Relaxed structures from a DFT study of the reaction SiH2Cl2* → SiH2Cl* + Cl* on Si-terminated TaSi2(10-12) precovered with 6.5 I per nm²

They can include metastable forms and reference structures, such as a clean host or a free molecule. Learned potentials proposed many of the starting structures, and made any amorphous part.

A slab (I10Si60Ta27), relaxed in rev-vdW-DF2 with the first 45 atoms held:
97
Lattice="14.3049 0 0 -4.6427 10.6756 0 0 0 27.5" pbc="T T F"
Si 10.787 1.638 6
Si 6.519 2.264 6.038
Si -0.298 5.197 6
Si 9.74 5.822 6.038
Si 2.923 8.755 6
Si -1.344 9.381 6.038
Si 13.721 0.529 6.488
Si 2.636 4.087 6.488
Si 5.857 7.646 6.488
Ta 8.317 0.564 6.88
Si 4.068 1.101 6.86
Ta 11.538 4.123 6.88
Si 7.289 4.66 6.86
Ta 0.454 7.681 6.88
Si 10.509 8.218 6.86
Ta 0.257 3.004 7.31
Ta 3.478 6.563 7.31
Ta 6.698 10.121 7.31
Ta 1.67 0.107 7.74
Ta 4.891 3.665 7.74
Ta 8.112 7.224 7.74
Si 9.069 3.049 7.759
Si -2.015 6.607 7.759
Si 1.205 10.166 7.759
Si 12.182 1.921 8.132
Si 1.098 5.48 8.132
Si 4.319 9.038 8.132
Si 6.761 2.045 8.581
Si 2.493 2.671 8.62
Si 9.981 5.604 8.581
Si 5.714 6.229 8.62
Si -1.103 9.162 8.581
Si 8.935 9.788 8.62
Si 9.695 0.936 9.069
Si -1.389 4.494 9.069
Si 1.831 8.053 9.069
Si 0.042 1.508 9.442
Si 3.263 5.067 9.442
Si 6.483 8.625 9.442
Ta 4.291 0.971 9.461
Ta 7.512 4.53 9.461
Ta 10.733 8.088 9.461
Ta 10.536 3.411 9.891
Ta -0.548 6.97 9.891
Ta 2.672 10.528 9.891
Ta 11.958 0.529 10.287
Si 5.05 3.434 10.322
Ta 0.86 4.083 10.27
Si 8.284 7.027 10.304
Ta 4.072 7.648 10.287
Si -2.818 10.555 10.326
Si 8.186 2.312 10.692
Si 11.414 5.885 10.674
Si 0.321 9.441 10.701
Si 12.777 3.075 11.143
Si 5.8 5.946 11.133
Si 1.686 6.661 11.148
Si 4.933 10.191 11.148
Si 2.65 2.43 11.215
Si 9.112 9.586 11.284
Si 8.966 4.861 11.69
Si -2.201 8.46 11.725
Si 5.663 1.329 11.775
Ta 0.256 1.405 12.001
Ta 3.435 4.992 11.971
Ta 6.695 8.546 12.103
Si 10.435 1.876 12.199
Si -0.712 5.445 12.174
Si 2.578 8.99 12.204
Ta 3.3 0.239 12.415
Ta 6.535 3.773 12.443
Ta 9.78 7.333 12.365
Ta 7.949 0.842 12.811
Ta 11.195 4.453 12.814
Ta 0.05 7.953 12.783
Si 1.091 3.906 12.866
Si 7.338 6.175 12.921
Si 12.281 0.402 12.969
Si 4.398 7.297 12.985
Si 4.155 2.829 13.093
Si -3.643 9.822 13.292
Si 8.856 3.159 13.505
Si 0.973 10.226 13.526
Si -2.177 6.844 13.623
Si -1.114 3.007 13.733
Si 1.729 6.191 13.715
Si 5.149 9.951 13.815
I 8.104 7.825 14.715
I 3.137 1.625 15.052
I 6.062 4.459 15.235
I 6.874 0.647 15.515
I 10.033 4.221 15.506
I 4.293 8.142 15.643
I 11.217 0.408 15.79
I -3.531 9.609 15.921
I -0.546 2.827 16.21
I 2.004 5.54 16.168
